Calculated properties

Task: estimate the rev-vdW-DF2 result for La2SeS (P4/mmm) (remark: doubtful: it includes the strain energy of another functional's geometry).
Answer: ΔH_mix relative to LaS (Fm-3m) and LaSe (Fm-3m) 20.45 meV/atom